DFT results

HSE06 run on beta-gallia, complex formed by an O vacancy and N on the O site, O sites: CN = 4 to Ga, d_avg = 2.01 Å, and CN = 4 to Ga, d_avg = 2.01 Å, M = 1 μB (q = +2), 0 μB (q = +1), metastable at q = +2 (remark: such values missed their lab check) finished: energy released on relaxing charge state +2 from the equilibrium geometry of charge state +1 to its own = 1.29 eV, Huang–Rhys factor in charge state +2, starting from the geometry of charge state +1 = 37, effective vibrational quantum ħΩ at charge +2 along the generalized coordinate Q between charge states +2 and +1 = 30 meV, energy released on relaxing charge state +1 from the equilibrium geometry of charge state +2 to its own = 1.60 eV, Huang–Rhys factor in charge state +1, starting from the geometry of charge state +2 = 36, effective vibrational quantum ħΩ at charge +1 along the generalized coordinate Q between charge states +2 and +1 = 41 meV
r²SCAN run on ZnTe (F-43m), vacancy of Te, net spin 1 μB at charge +1 and 0 μB at charge 0 (remark: one charge is never the lowest (negative U); such values missed their lab check) finished: energy released on relaxing charge state 0 from the equilibrium geometry of charge state +1 to its own = 1.30 eV
DD-r2SCAN run on 4H-SiC (P63mc), Cl on C's site next to interstitial H, on the hexagonal site of C, net spin 1 μB at charge +1 and 0 μB at charge 0, in a metastable form at charge +1 (remark: such values missed their lab check) finished: energy released on relaxing charge state +1 from the equilibrium geometry of charge state 0 to its own = 0.52 eV, Huang–Rhys factor in charge state +1, starting from the geometry of charge state 0 = 8.1, effective vibrational quantum ħΩ at charge +1 along the generalized coordinate Q between charge states +1 and 0 = 59 meV, energy released on relaxing charge state 0 from the equilibrium geometry of charge state +1 to its own = 0.37 eV, Huang–Rhys factor in charge state 0, starting from the geometry of charge state +1 = 5.5, effective vibrational quantum ħΩ at charge 0 along the generalized coordinate Q between charge states +1 and 0 = 58 meV
HSE06 run on hexagonal lanthanum(III) oxide, N on the O site, total spin moment of 2 μB in the +3 charge state and 1 μB in the +2 charge state (remark: one charge is never the lowest (negative U); such values missed their lab check) finished: energy released on relaxing charge state +3 from the equilibrium geometry of charge state +2 to its own = 1.32 eV, Huang–Rhys factor in charge state +3, starting from the geometry of charge state +2 = 52, effective vibrational quantum ħΩ at charge +3 along the generalized coordinate Q between charge states +3 and +2 = 21 meV, energy released on relaxing charge state +2 from the equilibrium geometry of charge state +3 to its own = 1.29 eV, Huang–Rhys factor in charge state +2, starting from the geometry of charge state +3 = 55, effective vibrational quantum ħΩ at charge +2 along the generalized coordinate Q between charge states +3 and +2 = 20 meV
DD-r2SCAN run on wurtzite GaN (P63mc), Fe on Ga's site next to In on Ga's site, net spin 4 μB at charge +1 and 5 μB at charge 0 (remark: from an extrapolated curve; such values missed their lab check) finished: energy released on relaxing charge state +1 from the equilibrium geometry of charge state 0 to its own = 0.30 eV, Huang–Rhys factor in charge state +1, starting from the geometry of charge state 0 = 5.8
HISS run on monoclinic hafnium dioxide, complex formed by H in an interstitial position and Ca on the Hf site, total magnetization (μB): 1 for q = -2, 0 for q = -3, metastable minimum for q = -2 (remark: one charge is never the lowest (negative U); the pair isn't bound at some charges; such values missed their lab check) finished: energy released on relaxing charge state -2 from the equilibrium geometry of charge state -3 to its own = 1.91 eV, Huang–Rhys factor in charge state -2, starting from the geometry of charge state -3 = 58, effective vibrational quantum ħΩ at charge -2 along the generalized coordinate Q between charge states -2 and -3 = 30 meV, energy released on relaxing charge state -3 from the equilibrium geometry of charge state -2 to its own = 2.30 eV, Huang–Rhys factor in charge state -3, starting from the geometry of charge state -2 = 57, effective vibrational quantum ħΩ at charge -3 along the generalized coordinate Q between charge states -2 and -3 = 37 meV
HSE06 run on bixbyite In2O3 (Ia-3), vacancy of In next to a vacancy of O, on the In site with 6 O neighbours at a mean 2.19 Å, net spin 1 μB at charge +2 and 0 μB at charge +1 (remark: one charge is never the lowest (negative U); a lower electronic state was found; such values missed their lab check) finished: energy released on relaxing charge state +2 from the equilibrium geometry of charge state +1 to its own = 1.41 eV, Huang–Rhys factor in charge state +2, starting from the geometry of charge state +1 = 41, effective vibrational quantum ħΩ at charge +2 along the generalized coordinate Q between charge states +2 and +1 = 31 meV, energy released on relaxing charge state +1 from the equilibrium geometry of charge state +2 to its own = 1.44 eV, Huang–Rhys factor in charge state +1, starting from the geometry of charge state +2 = 44, effective vibrational quantum ħΩ at charge +1 along the generalized coordinate Q between charge states +2 and +1 = 30 meV
r²SCAN run on InGaZnO4 (P2/m), N on O's site next to a vacancy of Zn, with its cations ordered, on the O site with 2 Ga + 2 Zn neighbours at a mean 1.99 Å, net spin 2 μB at charge +1 and 1 μB at charge 0 (remark: one charge is never the lowest (negative U); such values missed their lab check) finished: energy released on relaxing charge state +1 from the equilibrium geometry of charge state 0 to its own = 1.18 eV, Huang–Rhys factor in charge state +1, starting from the geometry of charge state 0 = 35, effective vibrational quantum ħΩ at charge +1 along the generalized coordinate Q between charge states +1 and 0 = 29 meV, effective vibrational quantum ħΩ at charge 0 along the generalized coordinate Q between charge states +1 and 0 = 31 meV
HISS run on θ-aluminium oxide, Si on the Al site, on Al bonded to 4 O at 1.77 Å on average, magnetization 0 μB per cell at charge +1 and 1 μB per cell at charge 0 (remark: one charge is never the lowest (negative U); from an extrapolated curve; such values missed their lab check) finished: energy released on relaxing charge state 0 from the equilibrium geometry of charge state +1 to its own = 2.71 eV, Huang–Rhys factor in charge state 0, starting from the geometry of charge state +1 = 39
HSE06 run on hafnium zirconate (Pc), complex formed by H in an interstitial position and Ta on the Hf site, total magnetization (μB): 1 for q = -1, 0 for q = -2, metastable minimum for q = -2 (remark: a lower electronic state was found; such values missed their lab check) finished: energy released on relaxing charge state -1 from the equilibrium geometry of charge state -2 to its own = 1.28 eV, Huang–Rhys factor in charge state -1, starting from the geometry of charge state -2 = 55, effective vibrational quantum ħΩ at charge -1 along the generalized coordinate Q between charge states -1 and -2 = 19 meV, energy released on relaxing charge state -2 from the equilibrium geometry of charge state -1 to its own = 1.05 eV, Huang–Rhys factor in charge state -2, starting from the geometry of charge state -1 = 38, effective vibrational quantum ħΩ at charge -2 along the generalized coordinate Q between charge states -1 and -2 = 22 meV
HSE06 run on germanium, complex formed by C on a lattice site and As on a lattice site, total spin moment of 0 μB in the +1 charge state and 1 μB in the 0 charge state (remark: a lower electronic state was found; the pair isn't bound at some charges; from an extrapolated curve; such values missed their lab check) finished: energy released on relaxing charge state 0 from the equilibrium geometry of charge state +1 to its own = 0.40 eV, Huang–Rhys factor in charge state 0, starting from the geometry of charge state +1 = 31
HISS run on alpha-quartz silicon(IV) oxide, complex formed by H in an interstitial position and P on the Si site, total magnetization (μB): 1 for q = +1, 0 for q = 0, metastable minimum for q = 0 (remark: it has rearranged away from the named sites; one charge is never the lowest (negative U); such values missed their lab check) finished: energy released on relaxing charge state +1 from the equilibrium geometry of charge state 0 to its own = 1.93 eV, energy released on relaxing charge state 0 from the equilibrium geometry of charge state +1 to its own = 2.17 eV
HSE06 run on α-quartz germanium oxide (P3_121), P on the Ge site, total spin moment of 1 μB in the 0 charge state and 0 μB in the -1 charge state (remark: one charge is never the lowest (negative U); such values missed their lab check) finished: energy released on relaxing charge state 0 from the equilibrium geometry of charge state -1 to its own = 1.26 eV, Huang–Rhys factor in charge state 0, starting from the geometry of charge state -1 = 44, effective vibrational quantum ħΩ at charge 0 along the generalized coordinate Q between charge states 0 and -1 = 24 meV, energy released on relaxing charge state -1 from the equilibrium geometry of charge state 0 to its own = 1.25 eV, Huang–Rhys factor in charge state -1, starting from the geometry of charge state 0 = 42, effective vibrational quantum ħΩ at charge -1 along the generalized coordinate Q between charge states 0 and -1 = 25 meV
HSE06 run on β-trisilicon tetranitride (P6_3/m), complex formed by C on the Si site and Al on the Si site, total magnetization (μB): 1 for q = 0, 0 for q = -1, metastable minimum for q = 0 (remark: from an extrapolated curve; such values missed their lab check) finished: energy released on relaxing charge state 0 from the equilibrium geometry of charge state -1 to its own = 0.74 eV, Huang–Rhys factor in charge state 0, starting from the geometry of charge state -1 = 10
r²SCAN run on diamond cubic Si (Fd-3m), Ge on Si's site next to S on Si's site, net spin 0 μB at charge +2 and 1 μB at charge +1 (remark: such values missed their lab check) finished: energy released on relaxing charge state +2 from the equilibrium geometry of charge state +1 to its own = 0.10 eV, Huang–Rhys factor in charge state +2, starting from the geometry of charge state +1 = 5.3, effective vibrational quantum ħΩ at charge +2 along the generalized coordinate Q between charge states +2 and +1 = 19 meV, energy released on relaxing charge state +1 from the equilibrium geometry of charge state +2 to its own = 0.04 eV, Huang–Rhys factor in charge state +1, starting from the geometry of charge state +2 = 3.2, effective vibrational quantum ħΩ at charge +1 along the generalized coordinate Q between charge states +2 and +1 = 14 meV
HISS run on rhombohedral lanthanum aluminum oxide (R-3c), Bi on the Al site, total spin moment of 0 μB in the +2 charge state and 1 μB in the +1 charge state (remark: one charge is never the lowest (negative U); such values missed their lab check) finished: energy released on relaxing charge state +2 from the equilibrium geometry of charge state +1 to its own = 1.44 eV, Huang–Rhys factor in charge state +2, starting from the geometry of charge state +1 = 21, effective vibrational quantum ħΩ at charge +2 along the generalized coordinate Q between charge states +2 and +1 = 66 meV, energy released on relaxing charge state +1 from the equilibrium geometry of charge state +2 to its own = 1.58 eV, Huang–Rhys factor in charge state +1, starting from the geometry of charge state +2 = 24, effective vibrational quantum ħΩ at charge +1 along the generalized coordinate Q between charge states +2 and +1 = 65 meV
r2SCAN+rVV10 with HSE06 band edges run on alpha-arsenic(III) telluride, C in an interstitial position (remark: a lower state may be missing; unreliable, as a larger cell changes the relaxation energy greatly; this method missed its lab check on levels) finished: lattice reorganization energy λ (e⁻ capture, initial q = -1) = 0.26 eV, average phonon energy for electron capture in charge state -1 = 20 meV
HISS run on monoclinic zirconium oxide (P2_1/c), C on the O site, on O bonded to 3 Zr at 2.09 Å on average, magnetization 0 μB per cell at charge +4 and 1 μB per cell at charge +3 (remark: it has rearranged away from the named sites; such values missed their lab check) finished: energy released on relaxing charge state +4 from the equilibrium geometry of charge state +3 to its own = 1.42 eV, Huang–Rhys factor in charge state +4, starting from the geometry of charge state +3 = 31, effective vibrational quantum ħΩ at charge +4 along the generalized coordinate Q between charge states +4 and +3 = 41 meV, energy released on relaxing charge state +3 from the equilibrium geometry of charge state +4 to its own = 1.38 eV, Huang–Rhys factor in charge state +3, starting from the geometry of charge state +4 = 30, effective vibrational quantum ħΩ at charge +3 along the generalized coordinate Q between charge states +4 and +3 = 41 meV
r²SCAN run on cubic boron monoarsenide, As antisite on the B site, total spin moment of 1 μB in the +1 charge state and 0 μB in the 0 charge state (remark: such values missed their lab check) finished: energy released on relaxing charge state +1 from the equilibrium geometry of charge state 0 to its own = 0.05 eV, Huang–Rhys factor in charge state +1, starting from the geometry of charge state 0 = 1.6, effective vibrational quantum ħΩ at charge +1 along the generalized coordinate Q between charge states +1 and 0 = 32 meV, energy released on relaxing charge state 0 from the equilibrium geometry of charge state +1 to its own = 0.05 eV, Huang–Rhys factor in charge state 0, starting from the geometry of charge state +1 = 1.5, effective vibrational quantum ħΩ at charge 0 along the generalized coordinate Q between charge states +1 and 0 = 31 meV
HSE06 run on zinc monoxide, complex formed by a Zn vacancy and Ag on the Zn site, total spin moment of 1 μB in the -2 charge state and 0 μB in the -3 charge state (remark: the pair isn't bound at some charges; such values missed their lab check) finished: energy released on relaxing charge state -2 from the equilibrium geometry of charge state -3 to its own = 1.04 eV, Huang–Rhys factor in charge state -2, starting from the geometry of charge state -3 = 48, effective vibrational quantum ħΩ at charge -2 along the generalized coordinate Q between charge states -2 and -3 = 18 meV, energy released on relaxing charge state -3 from the equilibrium geometry of charge state -2 to its own = 0.95 eV, Huang–Rhys factor in charge state -3, starting from the geometry of charge state -2 = 35, effective vibrational quantum ħΩ at charge -3 along the generalized coordinate Q between charge states -2 and -3 = 23 meV
r²SCAN run on aluminium nitride, Au on the Al site, total spin moment of 2 μB in the +2 charge state and 3 μB in the +1 charge state (remark: one charge would lose its carrier to a band; from an extrapolated curve; such values missed their lab check) finished: energy released on relaxing charge state +2 from the equilibrium geometry of charge state +1 to its own = 0.42 eV, Huang–Rhys factor in charge state +2, starting from the geometry of charge state +1 = 15
HSE06 run on indium monophosphide, Pt on the In site, total spin moment of 2 μB in the +1 charge state and 3 μB in the 0 charge state (remark: the spin is unsure; such values missed their lab check) finished: energy released on relaxing charge state +1 from the equilibrium geometry of charge state 0 to its own = 0.13 eV, Huang–Rhys factor in charge state +1, starting from the geometry of charge state 0 = 8.6, effective vibrational quantum ħΩ at charge +1 along the generalized coordinate Q between charge states +1 and 0 = 13 meV, energy released on relaxing charge state 0 from the equilibrium geometry of charge state +1 to its own = 0.15 eV, Huang–Rhys factor in charge state 0, starting from the geometry of charge state +1 = 9.4, effective vibrational quantum ħΩ at charge 0 along the generalized coordinate Q between charge states +1 and 0 = 14 meV
HISS run on rutile titanium(IV) oxide, Pt on the Ti site, total spin moment of 1 μB in the +1 charge state and 0 μB in the 0 charge state (remark: depends on the cell's size; such values missed their lab check) finished: energy released on relaxing charge state +1 from the equilibrium geometry of charge state 0 to its own = 0.91 eV, Huang–Rhys factor in charge state +1, starting from the geometry of charge state 0 = 22, effective vibrational quantum ħΩ at charge +1 along the generalized coordinate Q between charge states +1 and 0 = 35 meV, energy released on relaxing charge state 0 from the equilibrium geometry of charge state +1 to its own = 1.15 eV, Huang–Rhys factor in charge state 0, starting from the geometry of charge state +1 = 28, effective vibrational quantum ħΩ at charge 0 along the generalized coordinate Q between charge states +1 and 0 = 36 meV
DD-r2SCAN run on zinc-blende ZnS (F-43m), vacancy of Zn, net spin 0 μB at charge 0 and 1 μB at charge -1 (remark: one charge is never the lowest (negative U); from an extrapolated curve; such values missed their lab check) finished: energy released on relaxing charge state 0 from the equilibrium geometry of charge state -1 to its own = 1.30 eV
DD-r2SCAN run on cubic carbon (Fd-3m), Ti on a lattice site, total spin moment of 1 μB in the +1 charge state and 0 μB in the 0 charge state (remark: such values missed their lab check) finished: energy released on relaxing charge state +1 from the equilibrium geometry of charge state 0 to its own = 0.25 eV, Huang–Rhys factor in charge state +1, starting from the geometry of charge state 0 = 3.6, effective vibrational quantum ħΩ at charge +1 along the generalized coordinate Q between charge states +1 and 0 = 69 meV, energy released on relaxing charge state 0 from the equilibrium geometry of charge state +1 to its own = 0.28 eV, Huang–Rhys factor in charge state 0, starting from the geometry of charge state +1 = 3.8, effective vibrational quantum ħΩ at charge 0 along the generalized coordinate Q between charge states +1 and 0 = 75 meV
r²SCAN run on zinc-blende GaAs (F-43m), N on As's site next to interstitial H, net spin 0 μB at charge +1 and 1 μB at charge 0 (remark: such values missed their lab check) finished: energy released on relaxing charge state +1 from the equilibrium geometry of charge state 0 to its own = 0.41 eV, Huang–Rhys factor in charge state +1, starting from the geometry of charge state 0 = 27, effective vibrational quantum ħΩ at charge +1 along the generalized coordinate Q between charge states +1 and 0 = 15 meV, energy released on relaxing charge state 0 from the equilibrium geometry of charge state +1 to its own = 0.33 eV, Huang–Rhys factor in charge state 0, starting from the geometry of charge state +1 = 20, effective vibrational quantum ħΩ at charge 0 along the generalized coordinate Q between charge states +1 and 0 = 16 meV
r²SCAN run on rutile tin(IV) oxide (P4_2/mnm), C on the O site, magnetic moment 0 μB in charge state +4 and 1 μB in charge state +3, metastable configuration in charge states +4 and +3 (remark: it has rearranged away from the named sites; one charge is never the lowest (negative U); the same atoms are lower as another defect; such values missed their lab check) finished: energy released on relaxing charge state +4 from the equilibrium geometry of charge state +3 to its own = 1.26 eV, Huang–Rhys factor in charge state +4, starting from the geometry of charge state +3 = 37, effective vibrational quantum ħΩ at charge +4 along the generalized coordinate Q between charge states +4 and +3 = 29 meV, effective vibrational quantum ħΩ at charge +3 along the generalized coordinate Q between charge states +4 and +3 = 29 meV
HSE06 run on antiferrodistortive strontium titanium oxide, Mo on the Ti site, total spin moment of 0 μB in the +2 charge state and 1 μB in the +1 charge state (remark: depends on the cell's size; may include a distortion of the host itself; such values missed their lab check) finished: energy released on relaxing charge state +2 from the equilibrium geometry of charge state +1 to its own = 0.99 eV, Huang–Rhys factor in charge state +2, starting from the geometry of charge state +1 = 19, effective vibrational quantum ħΩ at charge +2 along the generalized coordinate Q between charge states +2 and +1 = 44 meV, energy released on relaxing charge state +1 from the equilibrium geometry of charge state +2 to its own = 0.93 eV, Huang–Rhys factor in charge state +1, starting from the geometry of charge state +2 = 17, effective vibrational quantum ħΩ at charge +1 along the generalized coordinate Q between charge states +2 and +1 = 46 meV
DD-r2SCAN run on cubic Y2O3 (Ia-3), interstitial O, net spin 1 μB at charge -1 and 0 μB at charge -2 (remark: one charge is never the lowest (negative U); such values missed their lab check) finished: energy released on relaxing charge state -1 from the equilibrium geometry of charge state -2 to its own = 1.45 eV, Huang–Rhys factor in charge state -1, starting from the geometry of charge state -2 = 40, effective vibrational quantum ħΩ at charge -1 along the generalized coordinate Q between charge states -1 and -2 = 32 meV, energy released on relaxing charge state -2 from the equilibrium geometry of charge state -1 to its own = 1.72 eV, Huang–Rhys factor in charge state -2, starting from the geometry of charge state -1 = 45, effective vibrational quantum ħΩ at charge -2 along the generalized coordinate Q between charge states -1 and -2 = 35 meV
HISS run on cubic scandium(III) oxide (Ia-3), Zr on the Sc site, on Sc bonded to 6 O at 2.12 Å on average, magnetization 1 μB per cell at charge 0 and 0 μB per cell at charge -1 (remark: one charge is never the lowest (negative U); such values missed their lab check) finished: energy released on relaxing charge state 0 from the equilibrium geometry of charge state -1 to its own = 1.13 eV, Huang–Rhys factor in charge state 0, starting from the geometry of charge state -1 = 24, effective vibrational quantum ħΩ at charge 0 along the generalized coordinate Q between charge states 0 and -1 = 41 meV, energy released on relaxing charge state -1 from the equilibrium geometry of charge state 0 to its own = 1.01 eV, Huang–Rhys factor in charge state -1, starting from the geometry of charge state 0 = 21, effective vibrational quantum ħΩ at charge -1 along the generalized coordinate Q between charge states 0 and -1 = 41 meV
DD-r2SCAN run on 2H-tungsten(IV) selenide, W vacancy, total spin moment of 3 μB in the -1 charge state and 2 μB in the -2 charge state (remark: the spin is unsure; a lower electronic state was found; an unsure charge correction; such values missed their lab check) finished: energy released on relaxing charge state -1 from the equilibrium geometry of charge state -2 to its own = 0.12 eV, Huang–Rhys factor in charge state -1, starting from the geometry of charge state -2 = 12, effective vibrational quantum ħΩ at charge -1 along the generalized coordinate Q between charge states -1 and -2 = 10 meV, energy released on relaxing charge state -2 from the equilibrium geometry of charge state -1 to its own = 0.14 eV, Huang–Rhys factor in charge state -2, starting from the geometry of charge state -1 = 13, effective vibrational quantum ħΩ at charge -2 along the generalized coordinate Q between charge states -1 and -2 = 10 meV